Computed values

Task: estimate the LAK ΔSCF on r2SCAN geometries result for an O atom (neighbours Ga at 1.88 Å (which has 5 O), Zn at 2.00 Å (5 O), In at 2.10 Å (5 O), In at 2.17 Å (5 O)) in amorphous InGaZnO4 (defect-free, quenched sample 1) (remark: not checked against measurements; a learned potential made the glass).
Answer: O 1s core-level binding energy shift relative to the O average in the defect-free film -0.20 eV